{"formula": "tetragonal HfTaMn", "sg": "I4mm", "xc": "r2SCAN meta-GGA", "5d-projected electron count per Hf site in the occupied bands": 3.2, "normalized first moment of the occupied Hf 5d projected density of states about EF [eV]": -1.95, "5d-projected electron count per Ta site in the occupied bands": 4.0, "normalized first moment of the occupied Ta 5d projected density of states about EF [eV]": -2.06, "3d-projected electron count per Mn site in the occupied bands": 6.0, "normalized first moment of the occupied Mn 3d projected density of states about EF [eV]": -1.49}
{"formula": "RhPtSn", "sg": "P63/mmc", "xc": "r2SCAN meta-GGA", "Rh–Sn nearest-neighbor distance [Å]": 2.59, "distance between nearest platinum atoms [Å]": 2.81}